Simulation summary

Crystal & Case & Method & Remark & Nuclear quadrupole coupling constant C_Q of ¹⁷O [MHz] \\
\hline
low-density amorphous structure of InGaZnO4 at 5.53 grams per cubic centimetre & O atom (bonded to 1 In and 2 Ga; 3.88 Å from the defect) at interstitial H (charge -1; as a hydroxyl; nearest metals In at 2.6 Å, In at 2.7 Å, In at 2.9 Å, Ga at 3.1 Å and In at 3.3 Å) & HSE06 on r2SCAN geometries & such values missed their lab check; a learned potential made the glass; metals trap two of the electrons, and in HSE06 such forms are almost never as stable as charge +1 & 5.29 \\